pair of bare Cu(111) and, as its reference, amorphous SiO₂ with 4.1 OH/nm², initial uptake of tetrakis(dimethylamido)molybdenum with no inhibitor, precursor partial pressure 10 Pa by transition-state theory on optB88-vdW//r2SCAN+rVV10 (no better than guessing on published processes) (remark: r2SCAN+rVV10 missed its lab check on sticking probabilities; first steps on ideal surfaces, not a film's selectivity; one patch of a glass that a learned potential made; the slab has a lower form; this approach missed its lab check on selectivity; uptake on Cu(111) may be too high; uptake on SiO2 may be too high) => log10[uptake rate on Cu(111) / uptake rate on SiO₂] at 150 °C -0.1, log10[uptake rate on Cu(111) / uptake rate on SiO₂] at 250 °C -1.2, log10[uptake rate on Cu(111) / uptake rate on SiO₂] at 350 °C -2.3